[r2SCAN on HSE06 geometries] zinc-blende SiGe, Cd(Si) defect, an ordered alloy, charge 0, spin 1, about C3v symmetry, nucleus: Si with 4 Ge at 2.40 Å, 5.96 Å from the atom with the most spin, mean of 6 alike (remark: the ground state is unsure; probably depends on the cell's size): net spin on the atom (in its Voronoi cell) = 0.018 electrons
[r2SCAN on HSE06 geometries] diamond cubic Si in Fd-3m, S on Si's site next to interstitial H, charge 0, spin 1/2, about C3v symmetry, nucleus: Si with 1 H at 1.52 Å and 3 Si at 2.33 Å, 4.53 Å from the atom with the most spin (remark: the cell is far too small for this state): net spin on the atom (in its Voronoi cell) = 0.006 electrons